DFT results

| Compound | Symmetry | Case | Method | Remark | Result | observed |
|---|---|---|---|---|---|---|
| monoclinic ZnBa2AsN | P2_1/m | - | r²SCAN+rVV10 | - | formation energy -0.97 eV per atom | - |
| antifluorite Be2C | - | - | r²SCAN+rVV10 | - | magnetic moment 0.00 μB per atom | - |
| tetragonal cesium palladium bromide Cs2PdBr4 | P4/mmm | - | an optimally tuned hybrid (PBE-based, with a spin-orbit correction) | - | theoretical excess of the least direct gap over the band gap, by the optimally tuned hybrid 0.08 eV | - |
| CaAu12Pb3Bi2 | Imm2 | (011) surface, another cut | r2SCAN meta-GGA | perhaps lowered by a distortion | surface energy 0.69 J/m² | - |
| MgIBr | P-3m1 | - | r²SCAN+rVV10 | - | formation energy -1.44 eV per atom | - |
| Cs2HgI4 | P21/m | - | r²SCAN+rVV10 | - | magnetic moment 0.00 μB per atom | - |
| tetragonal Cd2GeS4 | I-42m | - | HSE06+D3 | - | formation energy -0.60 eV per atom | - |
| Al-doped 4H-SiC (N_Al = 10^17.8 cm⁻³, T_growth = 2100 °C, anion share = 1) | - | - | VASP (PBEsol) | - | log10 of the holes per cm³ 17.31; supersaturation -1.82 eV | - |
| tetragonal Ruddlesden-Popper Sr3Hf2O7 | I4/mmm | - | r2SCAN meta-GGA | - | volume 14.7 Å³ per atom | - |
| NbO2Br | Pnma | - | HSE06 hybrid DFT | - | theoretical band gap 2.72 eV | - |
| singly negative NV defect in zinc-blende SiC with one tin atom in a side position and two in back positions at a strain of (+1.3%, +1.3%, 0%) | - | - | PBE spin-spin tensor | - | zero-field splitting D 1543 MHz; rhombic splitting E 144 MHz | - |
| beta-MoAg2O4(100) slab | - | - | learned potential, on a structure that it relaxed and DFT didn't | - | adsorption energy of CO by a learned potential, which relaxed the structure -0.22 eV | - |
| 1T-ZrS2 | - | - | r2SCAN meta-GGA | - | density 3.58 g/cm³ | density = 3.87 g/cm³ (C6 (CdI2 type), 298 K) |
| HfZr2 | Cm | (20-1) surface | r2SCAN meta-GGA | - | surface energy 2.08 J/m² | - |
| tetragonal yttrium niobium silicide YNbSi | P4/nmm | interstitial He atom (He_i) | r2SCAN meta-GGA | - | binding energy of one added He atom -1.31 eV; volume that one added He atom takes up 4.1 Å³; change of the cell's net moment with one He atom added -1.06 μB | - |
| rhombohedral barium yttrium oxide Ba3Y4O9 | R3 | - | r2SCAN meta-GGA | - | formation energy -3.47 eV per atom | - |
| 0.5 µm of InP, doped to 3e16 cm⁻³ | - | - | DFT (PBEsol) | - | energy above the binaries 0.0 meV per atom | - |
| orthorhombic LaCo2Ga8 intermetallic | Pbam | compare: mixture | DFT (PBEsol) | - | volume in PBEsol 15.93 Å³ per atom; formation energy in PBEsol -0.443 eV per atom | - |
| tetragonal Hf2Pb intermetallic | P4/nmm | - | r²SCAN+rVV10 | - | volume 24.6 Å³ per atom | - |
| Sr2BiCoO6 | P21/c | - | r²SCAN+U | - | magnetic moment 0.00 μB per atom | - |
| orthorhombic scandium molybdenum germanide Sc2Mo3Ge4 | Pnma | - | r2SCAN meta-GGA | - | magnetic moment 0.00 μB per atom | - |
| α-Pt2Si(001) slab | - | - | r²SCAN+rVV10 | - | surface energy 1.85 J/m² | - |
| tetragonal Tl3ICl2(110) slab | P4/mmm | - | HSE06, with the vacuum from r²SCAN+rVV10 | - | ionisation energy by HSE06 5.89 eV; electron affinity by HSE06 at the most stable face 3.41 eV | - |
| hexagonal platinum silicide Pt2Si3 | P6_3/mmc | - | r2SCAN meta-GGA | - | magnetic moment 0.00 μB per atom | - |